Simulation summary

According to PBE, Co₂CuIn (P3m1, #156) (in the unit cell of Co₂CuAl) has a resistivity times mean free path, ρλ (in the basal plane) of 8.329 10⁻¹⁶ Ω m² and a resistivity times mean free path, ρλ (along c) of 11.41 10⁻¹⁶ Ω m². According to PBEsol, WC-type MoP has a resistivity times mean free path, ρλ (in the basal plane) of 12.46 10⁻¹⁶ Ω m² and a resistivity times mean free path, ρλ (along c) of 8.951 10⁻¹⁶ Ω m².